Simulation summary

formula & symmetry & system & functional & remark & γ$_{surf}$ [J m⁻²] \\
\hline
Al$_{8}$SiO$_{14}$(110) slab & Pmc2$_{1}$ & - & r²SCAN & - & 2.0 \\
T2-Nb$_{5}$SiB$_{2}$(114) slab & - & - & r²SCAN & - & 2.8 \\
WC-type ZrSe(20-21) slab & - & - & r²SCAN & - & 1.5 \\
Mn6CoRu & Cmmm & (131) surface & r²SCAN & - & 2.2 \\
Sr$_{2}$ZnAl$_{7}$(101) slab & P4mm & - & r²SCAN & - & 1.0 \\
Hf$_{2}$GeC(10-10) slab & P6$_{3}$/mmc & - & r²SCAN & - & 1.8 \\
UCo$_{2}$Ge$_{2}$(102) slab & I4/mmm & - & r²SCAN & - & 1.6 \\
Sc$_{3}$PtCu$_{2}$(10-12) slab & P-3m1 & - & r²SCAN & - & 1.4 \\
W$_{2}$B(312) slab & I4/mcm & - & r²SCAN & - & 3.5 \\
OsIr$_{3}$(110) slab & Pm-3m & - & r²SCAN & - & 3.2 \\
ZrAuIn(100) slab & F-43m & - & r²SCAN+rVV10 & - & 2.0 \\
ScHf$_{3}$Zr$_{2}$(21-31) slab & P-62m & - & r²SCAN & - & 1.9 \\
TiW$_{2}$Re(114) slab & Immm & - & r²SCAN & - & 3.6 \\
LaIrPO(102) slab & P4/nmm & - & r²SCAN & - & 0.8 \\
RbIO2F2 & Pca21 & (203) surface & r²SCAN+rVV10 & perhaps lowered by a distortion & 0.4 \\
Ti3O3N2 & Cmcm & (010) surface & r²SCAN+rVV10 & - & 1.2 \\